According to rev-vdW-DF2//r2SCAN+rVV10, the reaction O-H* + WCl5 → O-WCl4* + HCl at a full inhibitor layer of acetic acid (bound by AcOH + OH* → C2H3O2* + H2O; 3.4 per nm²), less one molecule per cell, on a-SiO2 with an OH site density of 4.1 sites/nm² (1.45 nm² supercell) (remark: not checked against measurements; an unconfirmed saddle; one patch of a glass that a learned potential made; the slab has a lower form) has a ΔE_TS (vs. separated reactants) of 0.20 eV, an activation barrier from the adsorbed state of 1.28 eV and a shift of the transition-state energy by the inhibitor, inhibited less uninhibited surface, each at its best site of 0.56 eV. At the DD-PBE0 on HSE06 geometries level, Hf on In's site next to a vacancy of Zn in InGaZnO4 (space group P2/m) (Ga and Zn ordered in rows, charge 0, spin 1/2, on the In site with 6 O at a mean 2.19 Å, about C1 symmetry, nucleus: Ga with 4 O at 1.84 to 1.88 Å, 2.42 Å from the atom with the most spin) (remark: this charge is never the stable one; the sign means little, as η is near 1) shows a C_Q(⁶⁹Ga) of 14.5 MHz. According to transition-state theory on optB88-vdW//r2SCAN+rVV10, MoCl5 adsorbed on a full inhibitor layer of (dimethylamino)trimethylsilane (bound by SiMe3(NMe2) + H* → SiC3H9* + C2H7N; 2.7 per nm²) on a-Al2O3 with an OH site density of 7.2 sites/nm² (1.11 nm² supercell, gas pressure 10 Pa) (remark: not checked against measurements; one patch of a glass that a learned potential made; the slab has a lower form; with estimated vibrations) has a log10(θ) at adsorption-desorption equilibrium for the intact molecule, 400 °C, reactions ignored of -6.9. According to scalar-relativistic r2SCAN, an isolated neutral Hf–Ta atom pair (tantalum projectile, hafnium target at rest, energies in the laboratory system, classical scattering by the repulsive branch of the lowest state identified) (remark: not checked against measurements) has a S_n(E = 201 eV) of 502 eV Å², a S_n(E = 604 eV) of 1020 eV Å², a S_n(E = 2014 eV) of 2090 eV Å² and a S_n(E = 6041 eV) of 3740 eV Å². At the optB88-vdW//rev-vdW-DF2 level, SiI3N(C(CH3)(NCH3))(CH3)* → SiI2N(C(CH3)(NCH3))(CH3)* + I* on the Si-terminated CoSi2(111) surface (remark: not checked against measurements; a lower, chelated state may have been missed) shows a Δ_rE for separately adsorbed species of -2.10 eV. According to HSE06 on r2SCAN geometries, a Ga atom (bonded to 4 O at 1.81 to 1.90 Å) (the lower in coupling of 2 such) in a-In–Ga–Zn–O with cation ratio In:Ga:Zn = 2:3:1 (quenched sample no. 2, free of defects) (remark: such values missed their lab check; a learned potential made the glass) has a ⁷¹Ga C_Q of 16.2 MHz. According to PBE0-D3(BJ)/SMD//B3LYP-D4 with 12 explicit outer waters, the displacement of 2 H2O from [Ni(H2O)6]²⁺(aq) by C2H3O3⁻(aq) to form [Ni(C2H3O3)(H2O)4]⁺(aq) (ligand, in any protonation state: glycolate) (remark: the same calculation in ωB97M-V/SMD missed its lab check; the method's mean absolute error on like measurements is 2.2 log units) has a log K for binding at 25 °C of 9.1. According to PBEsol + Boltzmann transport with a constant mean free path, orthorhombic intermetallic La3Pd4Zn4 (space group Immm, No. 71) (r²SCAN geometry, a < b < c setting) (remark: the same calculation in r2SCAN missed its lab check) has a single-band carrier concentration at 295 K from the absolute value of the mean R_H of 6.00 ×10²² cm⁻³ and a μ_H/λ at 295 K (mean free path λ in nm) of 0.591 cm2/V·s. According to optB88-vdW//rev-vdW-DF2, SiI2CH3* → CH3* + SiI2* on Si-terminated TaSi2(10-12) (remark: not checked against measurements) has a Δ_rE for separately adsorbed species of 0.21 eV. According to r2SCAN+rVV10 + harmonic transition-state theory on rescaled r2SCAN geometries and vibrations, Cl migration by the interstitial mechanism in RuSi (space group Pm-3m) (under 1 bar each of HCl and H2, as if the solution stayed dilute and no compound formed) (remark: not checked against measurements; the small cell strains the interstitial, raising its energy; the small cell strains the saddle, raising its energy) has a log₁₀ of the permeability Φ (atoms m⁻¹ s⁻¹) at 100 °C of -125.5, a log₁₀ of the permeability Φ (atoms m⁻¹ s⁻¹) at 400 °C of -61.9 and a log₁₀ of the permeability Φ (atoms m⁻¹ s⁻¹) at 800 °C of -32.3. According to r2SCAN+rVV10, the etch step CF4(g) → CF3 (on 1 Ir) + F (on 1 Ir) (CF4 breaking its C-F bond) on clean Ir(111) (1.02 nm² surface cell) has a zero-point vibrational energy correction to the barrier from the adsorbed state of -0.10 eV, a zero-point correction to the apparent activation barrier, measured from the separated reactants of -0.09 eV, a zero-point correction to the adsorption energy before reaction of 0.01 eV and a zero-point correction to ΔE_r, infinitely separated reactants to product of -0.05 eV. According to r2SCAN+rVV10, wurtzite GaN doped with 16.7% Sc on the cation sites (zero pressure, one Ga40Sc8N48 SQS) has a Q_Bader(Ga), mean of 1.65 e, a Q_Bader(Sc), mean of 1.90 e and a Q_Bader(N), mean of -1.69 e.